DFT results

Formula & Space group & Case & Functional & Surface energy γ [J/m²] \\
\hline
wolframite-type GaTaO4 & P2/c & (010) surface, 16.7 Å film & r2SCAN+rVV10 & 1.72 \\